Calculated properties

BiSeCl (No. 62) | PBE+D3(BJ) | volume 27 Å³/atom